Simulation summary

- Cu3AsS4 [P-43m], (111) surface: r2SCAN r2SCAN molecular adsorption energy of H2O -0.27 eV
- Hf11N12 [P-1], (2-30) surface: r2SCAN r2SCAN molecular adsorption energy of H2O -0.91 eV
- NbRhGe [Pnma], (210) surface: r2SCAN r2SCAN molecular adsorption energy of H2O -0.95 eV
- ThRu3B2 [P6/mmm], (11-21) surface: r2SCAN r2SCAN molecular adsorption energy of H2O -0.93 eV
- Y3Zr2N4 [P-3m1], (0001) surface: r2SCAN r2SCAN molecular adsorption energy of H2O -0.84 eV
- Mn5Fe [Cmmm], (010) surface: r2SCAN r2SCAN molecular adsorption energy of H2O -0.45 eV
- γ′-TiCo3, (111) surface: r2SCAN r2SCAN molecular adsorption energy of H2O -0.94 eV
- Ti3AlN [Pm-3m], (100) surface: r2SCAN r2SCAN molecular adsorption energy of H2O -0.94 eV
- Nb2Cr2C3 [C2/m], (31-1) surface: r2SCAN r2SCAN molecular adsorption energy of H2O -0.76 eV
- TmFe2Al [P6_3/mmc], (0001) surface: r2SCAN r2SCAN molecular adsorption energy of H2O -1.01 eV
- Ti3N2 [R-3c], (01-12) surface: r2SCAN r2SCAN molecular adsorption energy of H2O -0.99 eV
- Co2ZnSi [Fm-3m], (110) surface: r2SCAN r2SCAN molecular adsorption energy of H2O -0.32 eV
- FeNi4 [Cmmm], (151) surface: r2SCAN r2SCAN molecular adsorption energy of H2O -0.53 eV
- TiTa2Mo [F-43m], (110) surface: r2SCAN r2SCAN molecular adsorption energy of H2O -0.88 eV
- Sc2Ta3Ge4 [P2_1/c], (100) surface: r2SCAN r2SCAN molecular adsorption energy of H2O -1.05 eV
- Ti3SiN2 [P6_3/mmc], (10-10) surface: r2SCAN r2SCAN molecular adsorption energy of H2O -0.75 eV
- Sc4AsTe3 [Cmmm], (201) surface: r2SCAN r2SCAN molecular adsorption energy of H2O -0.85 eV
- BaPdGa2Ge [I4mm], (103) surface: r2SCAN r2SCAN molecular adsorption energy of H2O -0.78 eV
- NiAs-type ScTe, (10-10) surface: r2SCAN r2SCAN molecular adsorption energy of H2O -0.92 eV
- Zr3SnN [Cmcm], (130) surface: r2SCAN r2SCAN molecular adsorption energy of H2O -0.95 eV
- CeIrGe [Pnma], (101) surface: r2SCAN r2SCAN molecular adsorption energy of H2O -0.83 eV
- La3Te2S [P-3m1], (10-12) surface: r2SCAN r2SCAN molecular adsorption energy of H2O -0.70 eV
- Li4Pr3Ge4 [Immm], (121) surface: r2SCAN r2SCAN molecular adsorption energy of H2O -0.92 eV
- L21 Co2FeGe, (110) surface: r2SCAN r2SCAN molecular adsorption energy of H2O -0.49 eV
- Cu2Ag [I4/mmm], (001) surface: r2SCAN r2SCAN molecular adsorption energy of H2O -0.25 eV
- Mn4Co5Ga [P4/mmm], (001) surface: r2SCAN r2SCAN molecular adsorption energy of H2O -0.29 eV
- Mg2RhIn5 [P4/mmm], (110) surface: r2SCAN r2SCAN molecular adsorption energy of H2O -1.16 eV
- IrGe [Pnma], (011) surface: r2SCAN r2SCAN molecular adsorption energy of H2O -0.41 eV
- hexagonal TaB2, (10-11) surface: r2SCAN r2SCAN molecular adsorption energy of H2O -0.78 eV
- hexagonal Pd2As, (11-21) surface: r2SCAN r2SCAN molecular adsorption energy of H2O -0.31 eV
- Nb5Co [Cmmm], (010) surface: r2SCAN r2SCAN molecular adsorption energy of H2O -0.93 eV
- ZrGe2 [Cmcm], (021) surface: r2SCAN r2SCAN molecular adsorption energy of H2O -0.62 eV